r²SCAN+rVV10 gives the 121Sb Mössbauer resonance in rhombohedral Pd3AuBi6Sb2 (R-3, No. 148) a Sb Mössbauer shift δ (w.r.t. InSb) of -1.27 mm/s, a Sb quadrupole coupling constant of -3.30 mm/s, an EFG V_zz (Sb) of 7.53 ×10²¹ V/m² and a η_Q(Sb) of 0.00.